Calculated properties

Ga2In2Te3Se3 (space group Cm)
functional: r2SCAN+rVV10
remark: doubtful: it includes the strain energy of another functional's geometry
energy of mixing from InGaSe3 and InGaTe3 in the Cmc21 structure: 28.48 meV/atom